First-principles data

rev-vdW-DF2 gives oxygen loss from adsorbed MoOBr₃ (MoOBr₃* → MoBr₃* + O*) on the Mo/Si-terminated (110) slab of tetragonal MoSi₂ (remark: this method missed its lab check; no saddle, as the path falls straight to the products) an Ea along the proposed path (from the adsorbed reactant) of 0.80 eV. rev-vdW-DF2 predicts that Co(CO)(a) → Co(a) + CO(a) on the (100) face of CoSi exposing both Co and Si (remark: this method missed its lab check; no saddle, as the path falls straight to the products) has an Ea along the proposed path (from the adsorbed reactant) of 0.41 eV. rev-vdW-DF2 gives the reaction CH3CHCH* → CH3CCH* + H* on Mo(321) (remark: this method missed its lab check; no saddle was found on the path) an Ea along the proposed path (from the adsorbed reactant) of 0.16 eV. r2SCAN+rVV10//rev-vdW-DF2 predicts that Al–ligand bond breaking on Al-terminated Al₃Ta(110) (Al(CH₃CH(CH₂)CH₃)(CH₃)* → Al(CH₃CH(CH₂)CH₃)* + CH₃*) (remark: the same calculation in rev-vdW-DF2 missed its lab check; no saddle, as the path falls straight to the products; the top lies below the separated reactants or products) has an Ea along the proposed path (from the adsorbed reactant) of 0.21 eV. RPBE//rev-vdW-DF2 gives the reaction SiBr2CH3* → SiBrCH3* + Br* on Si-terminated NbSi2(10-12) (remark: no saddle, as the path falls straight to the products) an Ea along the proposed path (from the adsorbed reactant) of 0.15 eV. rev-vdW-DF2 predicts that the surface reaction Mo(N(CH₃)₂)4(ads) → Mo(N(CH₃)₂)3(ads) + N(CH₃)₂(ads) on Mo₃Si(110) with Si termination (remark: this method missed its lab check; an adsorbed state has a lower form, perhaps behind a barrier; no saddle was found on the path) has an Ea along the proposed path (from the adsorbed reactant) of 0.24 eV. r2SCAN+rVV10//rev-vdW-DF2 predicts that H atom transfer from adsorbed CH₃N(CH₃)CHCH(CH₃)O to the Si-terminated NiSi₂(111) surface, leaving CH₃N(CH₂)CHCH(CH₃)O* (remark: the same calculation in rev-vdW-DF2 missed its lab check; no saddle was found on the path) has an Ea along the proposed path (from the adsorbed reactant) of 0.79 eV. r2SCAN+rVV10//rev-vdW-DF2 predicts that the reaction SiHI2* → SiI2* + H* on Si-terminated tetragonal WSi2(112) (remark: the same calculation in rev-vdW-DF2 missed its lab check; no saddle, as the path falls straight to the products) has an Ea along the proposed path (from the adsorbed reactant) of 0.31 eV. RPBE//rev-vdW-DF2 predicts that Al(CH₃)₃I* dissociation into Al(CH₃)₂I* and CH₃* on the Al/Sc-terminated Al₃Sc(111) surface (remark: an adsorbate has partly split; no saddle, as the path falls straight to the products) has an Ea along the proposed path (from the adsorbed reactant) of 0.51 eV. r2SCAN+rVV10//rev-vdW-DF2 predicts that Cp ligand loss from Al(N(CH₃)₂)(Cp)* to give Al(N(CH₃)₂)* and adsorbed Cp on Al/Rh-terminated RhAl(110) (remark: the same calculation in rev-vdW-DF2 missed its lab check; no saddle, and the path may rise further; the top lies below the separated reactants or products) has an Ea along the proposed path (from the adsorbed reactant) of -0.14 eV. r2SCAN+rVV10//rev-vdW-DF2 predicts that Al(C₂H₅)F₂* dissociation into AlF₂* and C₂H₅* on the Al/Co-terminated CoAl(110) surface (remark: the same calculation in rev-vdW-DF2 missed its lab check; an earlier saddle may be higher; no saddle was found on the path; the slab's lower magnetic state isn't used; the top lies below the separated reactants or products) has an Ea along the proposed path (from the adsorbed reactant) of -0.06 eV and an Ea,app along the proposed path (gas-phase reactant as reference) of -2.01 eV. r2SCAN+rVV10//rev-vdW-DF2 predicts that Mo(HF)NF* dissociation to MoNF* + HF* on β-Mo₂N(001) (Mo/N termination) (remark: the same calculation in rev-vdW-DF2 missed its lab check; no saddle, as the path falls straight to the products) has an Ea along the proposed path (from the adsorbed reactant) of 0.10 eV. RPBE//rev-vdW-DF2 predicts that scission of SiI₂CH₂CHCH₂* into SiICH₂CHCH₂* and I* on Si-terminated MnP-type RhSi(011) (cell axes ordered b < a < c) (remark: no saddle, as the path falls straight to the products) has an Ea along the proposed path (from the adsorbed reactant) of 0.27 eV. optB88-vdW//rev-vdW-DF2 predicts that the reaction Ni(cyclo[CCHCHCHCH])(Cp)* → Ni(Cp)* + cyclo[CCHCHCHCH]* on Ni(111) (remark: the same calculation in rev-vdW-DF2 missed its lab check; no saddle, and the path may rise further) has an Ea along the proposed path (from the adsorbed reactant) of 0.88 eV. RPBE//rev-vdW-DF2 predicts that the HCl(a) → Cl(a) + H(a) dissociation step on the Al-terminated RuAl(100) facet (remark: no saddle was found on the path) has an Ea along the proposed path (from the adsorbed reactant) of 0.08 eV and an Ea,app along the proposed path (gas-phase reactant as reference) of 0.03 eV. rev-vdW-DF2 predicts that the reaction Ti(CH3CH(CH3)O)* → Ti* + CH3CH(CH3)O* on Si-terminated C54-TiSi2(111) (remark: this method missed its lab check; no saddle was found on the path) has an Ea along the proposed path (from the adsorbed reactant) of 1.23 eV. optB88-vdW//rev-vdW-DF2 gives Al(CH₃)₃F* dissociation into Al(CH₃)₂F* and CH₃* on the Al/Ir-terminated IrAl(110) surface (remark: the same calculation in rev-vdW-DF2 missed its lab check; no saddle was found on the path) an Ea along the proposed path (from the adsorbed reactant) of 0.02 eV. rev-vdW-DF2 gives the CH₃CHCH₂* → CH₂CHCH₂* + H* step on the Si-terminated PtSi(011) slab (axes b < a < c) (remark: this method missed its lab check; no saddle, as the path falls straight to the products) an Ea along the proposed path (from the adsorbed reactant) of 1.11 eV and an Ea,app along the proposed path (gas-phase reactant as reference) of -0.62 eV. rev-vdW-DF2 gives the dissociation step C2_ads → 2 C_ads on Pt(111) (remark: this method missed its lab check; no saddle, as the path falls straight to the products) an Ea along the proposed path (from the adsorbed reactant) of 0.13 eV. optB88-vdW//rev-vdW-DF2 predicts that the reaction Al(C2H5)2(Cp)* → Al(C2H5)2* + (Cp)* on Al/Ni-terminated NiAl(110) (remark: the same calculation in rev-vdW-DF2 missed its lab check; no saddle was found on the path) has an Ea along the proposed path (from the adsorbed reactant) of 0.07 eV and an Ea,app along the proposed path (gas-phase reactant as reference) of -1.14 eV. optB88-vdW//rev-vdW-DF2 predicts that the reaction CH3NC(CH2)NCH3* → CH3NCNCH3* + CH2* on Si-terminated CoSi2(111) (remark: the same calculation in rev-vdW-DF2 missed its lab check; no saddle, as the path falls straight to the products) has an Ea along the proposed path (from the adsorbed reactant) of 1.22 eV. rev-vdW-DF2 predicts that the reaction AlH(acac)* → Al(acac)* + H* on Ir(111) (acac: acetylacetonate) (remark: this method missed its lab check; a stray imaginary mode, so a lower structure may lie near; no saddle was found on the path) has an Ea along the proposed path (from the adsorbed reactant) of 0.17 eV. optB88-vdW//rev-vdW-DF2 gives Co(CO)₃(NO)(a) → Co(CO)₂(NO)(a) + CO(a) on the cobalt (0001) surface (remark: the same calculation in rev-vdW-DF2 missed its lab check; a ligand is bound by another atom than usual; it probably has a faster way to split; no saddle, as the path falls straight to the products) an Ea along the proposed path (from the adsorbed reactant) of 0.22 eV. rev-vdW-DF2 predicts that Ti(HI)NI₃* dissociation into TiNI₃* and HI* on the N/Ti-terminated TiN(100) surface (remark: this method missed its lab check; no saddle was found on the path) has an Ea along the proposed path (from the adsorbed reactant) of 0.11 eV. r2SCAN+rVV10//rev-vdW-DF2 predicts that Al(CH₃CH(CH₂)CH₃)3Cl* → Al(CH₃CH(CH₂)CH₃)2Cl* + CH₃CH(CH₂)CH₃* on the Al-terminated Al₃Ti(110) surface (remark: the same calculation in rev-vdW-DF2 missed its lab check; no saddle, as the path falls straight to the products) has an Ea along the proposed path (from the adsorbed reactant) of 0.41 eV. r2SCAN+rVV10//rev-vdW-DF2 predicts that the elementary step RhCl₂* → RhCl* + Cl* on O-covered Rh(111) with 9.9 preadsorbed O atoms per nm² (lateral cell area: 1.01 nm²) (remark: the same calculation in rev-vdW-DF2 missed its lab check on clean surfaces' barriers; the layer rearranges into a higher form than its reference, and a lower one may exist; the barrier may be too high, as the path starts above the reactants' lowest state; the search may have missed a lower arrangement of the layer; no saddle, and the path may rise further; the slab's lower magnetic state isn't used) has an Ea along the proposed path (from the adsorbed reactant) of 0.72 eV and an energy of the highest point on the proposed reaction path with respect to the isolated adsorbed products of 0.08 eV. optB88-vdW//rev-vdW-DF2 predicts that dissociation of adsorbed Si₂H₆ into 2 adsorbed SiH₃ on the Si-terminated TaSi₂(10-12) surface (remark: the same calculation in rev-vdW-DF2 missed its lab check; an adsorbate has partly split; it probably has a faster way to split; no saddle, as the path falls straight to the products) has an Ea along the proposed path (from the adsorbed reactant) of 0.30 eV. optB88-vdW//rev-vdW-DF2 predicts that the reaction Al(Cp)* → Al* + (Cp)* on Al-terminated θ-CuAl2(001) (remark: the same calculation in rev-vdW-DF2 missed its lab check; no saddle was found on the path) has an Ea along the proposed path (from the adsorbed reactant) of 0.60 eV and an Ea,app along the proposed path (gas-phase reactant as reference) of -0.69 eV. optB88-vdW//rev-vdW-DF2 gives Al(CH₃)Cl₂(a) → AlCl₂(a) + CH₃(a) on the tungsten (110) surface (remark: the same calculation in rev-vdW-DF2 missed its lab check; no saddle, as the path falls straight to the products) an Ea along the proposed path (from the adsorbed reactant) of 0.41 eV and an Ea,app along the proposed path (gas-phase reactant as reference) of -1.95 eV. rev-vdW-DF2 predicts that bond scission in SiClI₂* yielding SiClI* + I* on Si-terminated TiSi(210) (axes chosen so that b < c < a) (remark: this method missed its lab check; no saddle, as the path falls straight to the products; the top lies below the separated reactants or products) has an Ea along the proposed path (from the adsorbed reactant) of -0.09 eV. RPBE//rev-vdW-DF2 gives the reaction Ni(tmeda)Cl* → Ni(tmeda)* + Cl* on Ni/Si-terminated NiSi(111) (tmeda: tetramethylethylenediamine) (remark: no saddle, as the path falls straight to the products) an Ea along the proposed path (from the adsorbed reactant) of 0.01 eV. optB88-vdW//rev-vdW-DF2 gives Ru(CH₃C(CH)C(CH₂)CH₃)* → Ru* + CH₃C(CH)C(CH₂)CH₃* on Ru(10-15) (remark: the same calculation in rev-vdW-DF2 missed its lab check; no saddle was found on the path) an Ea along the proposed path (from the adsorbed reactant) of 0.64 eV.